DD-PBE0 on HSE06 geometries gives a pair made of the aluminum vacancy and nitrogen substituting for oxygen in theta-alumina (space group No. 12) (charge 0, spin 1, on the Al site with 4 O at a mean 1.77 Å and the O site with 3 Al at a mean 1.83 Å, about Cs symmetry) a net unpaired spin on all aluminum atoms combined of 0.05 electrons, a net unpaired spin on all nitrogen atoms combined of 1.43 electrons and a net unpaired spin on all oxygen atoms combined of 0.51 electrons.